| Crystal | Symmetry | System | Method | Remark | Result |
|---|---|---|---|---|---|
| LiIrSn$_{4}$ | I4/mcm, no. 140 | r2SCAN-relaxed structure | LAK | - | v$_{F}$ (Fermi-surface average) 6.28 ×10⁵ m/s |
| gas-phase reaction IrCl(CO)2 → Ir(CO)2 + Cl | - | - | CCSD(T)//PBE0-D3(BJ) | not checked against measurements; spin-orbit coupling is treated only roughly | bond strength as the dissociation enthalpy at T = 298 K 377.0 kJ mol⁻¹ |